First-principles data

## rhombohedral La-Ni-Ga compound LaNi₂Ga (R3̄m)
r²SCAN results
lattice parameter a: 4.170 Å
lattice constant c: 14.51 Å

## LaRu2SiAs (I4mm), neutral Si vacancy, 25-atom cell
r²SCAN results
density of states within about 0.4 eV of the Fermi energy: 0.558 states/eV per atom

## tetragonal Mn-Cu-In compound Mn₃CuIn₄ (I4/mmm)
r²SCAN results
remark: not the ground state; doubtful
volume: 18.2 Å³ per atom

## K2NaIrCl6 (I4/m), F substituting for Cl (2-fold site), 1 in 18
ωB97X results
calculated widest DOS gap near the Fermi level E_F: 8.640 eV
calculated HOMO-LUMO energy gap ΔE_HL: 8.640 eV

## monoclinic Sc₃InAl₂N₆ (scandium indium aluminum nitride) (Pm), point defect Sn_Al (site 2 of 2), 1 in 8
GGA-PBEsol results
lattice parameter a: 4.459 Å
unit-cell edge length b: 4.435 Å
lattice constant c: 6.877 Å
⟨d⟩ from the doped site to its 6 NNs: 2.225 Å
lattice volume change on a per-atom basis: 1.317 %

## monoclinic W-Mo compound W₅Mo₇ (C2/m), (100) surface, 6.7 Å film
r²SCAN results
remark: doubtful
density of states within about 0.2 eV of the Fermi energy: 0.764 states/eV per atom

## tetragonal Mg-Pd-Ga compound MgPd₂Ga (P4/mmm), point defect Li_Ga, 1 in 8
GGA-PBEsol results
density of states within about 0.4 eV of the Fermi energy: 0.360 states/eV per atom

## tetragonal Mo-Pt-Cu compound MoPt₂Cu (P4/mmm)
HSE results
calculated E_g: 0.00 eV

## CuAg2InTiSe4 (P-42m)
r²SCAN results
ΔE_f: -0.56 eV atom⁻¹

## LaIr2PdAl4 (R-3m)
PET-OMAD-S (machine-learned potential) results
volume: 17.2 Å³ per atom

## La6GeSe5 (C2/m), (010) surface, 6.4 Å film
r²SCAN results
remark: doubtful
workfunction: 2.31 eV

## Sc2NiAs (Amm2), (010) surface, 7.3 Å film
MACE-MPA-0 (machine-learned potential) results
surface formation energy: 1.40 J/m2